Computed values

LaPd2Cu [Pnma] was studied in r2SCAN, where its density equals 9.22 g/cm^3, its decomposition energy (negative if stable) equals 23 meV per atom, its crystal binding energy relative to isolated atoms equals 4.65 eV/atom and its density of states at the Fermi level equals 0.30 per eV per atom. AlGa2Ti2 [#83] was studied in r2SCAN, where its density equals 5.60 g/cm^3, its decomposition energy (negative if stable) equals 8 meV per atom, its crystal binding energy relative to isolated atoms equals 4.22 eV/atom and its density of states at the Fermi level equals 0.55 per eV per atom. Within r2SCAN+rVV10, ZnSiF6 [R-3] is found to have a density of 4.05 g/cm^3, a decomposition energy (negative if stable) of -47 meV per atom and a crystal binding energy relative to isolated atoms of 4.63 eV/atom. Within r2SCAN, ordered Mg0.5Zn4.5Cu [#141] is found to have a density of 6.96 g/cm^3, a decomposition energy (negative if stable) of 56 meV per atom, a crystal binding energy relative to isolated atoms of 1.94 eV/atom and a density of states at the Fermi level of 0.28 per eV per atom.